First-principles data

orthorhombic Ca2Ge by r²SCAN => calculated electronic band gap 0.60 eV
MgAl10O16 in Cm by HSE06 => calculated electronic band gap 5.22 eV
RaSiO3 in P-1 by HSE06 => calculated electronic band gap 5.36 eV
PdSbO4 in I41md by HSE06 => calculated electronic band gap 0.00 eV
Ba2ScCl7 in P21 by r2SCAN+rVV10 => calculated electronic band gap 3.94 eV
MgAl2SiN4 in Pmn21 by HSE06 => calculated electronic band gap 5.66 eV
ZrNiSi2 in Cmcm by r²SCAN => calculated electronic band gap 0.00 eV
Gd3AlO6 in Cmc21 by HSE06 => calculated electronic band gap 5.81 eV
ZnMoN2 in P63mc by r2SCANh => calculated electronic band gap 0.56 eV
LiCo(PO4)(OH) in P-1 by HSE06 => calculated electronic band gap 4.04 eV
Na2W2O7 in Cmc21 by G0W0 with spin-orbit coupling => calculated electronic band gap 3.90 eV
Heusler Co2FeSn by r²SCAN => calculated electronic band gap 0.00 eV